Simulation summary

Calculations on AgCu8 (#139) with PBEsol (remark: without LO-TO splitting) yield a top optical phonon of 235 cm⁻¹.
Calculations on AlB4W (#191) with PBEsol (remark: without LO-TO splitting) yield a top optical phonon of 903 cm⁻¹.
With r2SCAN, we obtain for LuNbO4 (#63) (remark: without LO-TO splitting) a top optical phonon of 896 cm⁻¹.
With r2SCAN, we obtain for RuAl2 (Fddd) (-1.5% uniaxial strain along [010]) (remark: without LO-TO splitting) a top optical phonon of 475 cm⁻¹.
Calculations on Ag2CdSiSeTe3 (Cm) with HISS (remark: without LO-TO splitting) yield a top optical phonon of 400 cm⁻¹.
Calculations on β-W (+1.5% biaxial strain in the (001) plane, other dimensions held) with spline MEAM (force field) (remark: without LO-TO splitting) yield a top optical phonon of 233 cm⁻¹.
Calculations on CdSe3TeZn3 (#25) (-1.2% uniaxial strain along [010]) with PET-OMat-S (machine-learned potential) (remark: without LO-TO splitting) yield a top optical phonon of 213 cm⁻¹.
With PET-OMAD-S (machine-learned potential), we obtain for Hf3Rh2Ti (#99) (-2.25% biaxial strain in the (001) plane) (remark: without LO-TO splitting) a top optical phonon of 257 cm⁻¹.
Calculations on Al2CuNi (#156) with PBEsol (remark: without LO-TO splitting) yield a top optical phonon of 361 cm⁻¹.
Calculations on alpha-PtTi (+4.5% uniaxial strain along [001]) with PET-OMat-S (machine-learned potential) (remark: without LO-TO splitting) yield a top optical phonon of 243 cm⁻¹.
Calculations on AsAuSn (#156) with SevenNet-l3i5 (machine-learned potential) (remark: without LO-TO splitting) yield a top optical phonon of 114 cm⁻¹.
With PBEsol, we obtain for BeP4SiSnZn (#82) (remark: without LO-TO splitting) a top optical phonon of 539 cm⁻¹.
With r2SCAN, we obtain for Hf3ZrSn2 (P-4m2) (remark: without LO-TO splitting) a top optical phonon of 232 cm⁻¹.
Calculations on AuBiCa (#186) (on the lattice of CaAuSb) with PBEsol (remark: without LO-TO splitting) yield a top optical phonon of 215 cm⁻¹.
With HSE06, we obtain for C6MgN6O6Pb2 (#148) (remark: without LO-TO splitting) a top optical phonon of 1588 cm⁻¹.
Calculations on CaIn2Si2 (#164) with PET-OMAD-S (machine-learned potential) (remark: without LO-TO splitting) yield a top optical phonon of 283 cm⁻¹.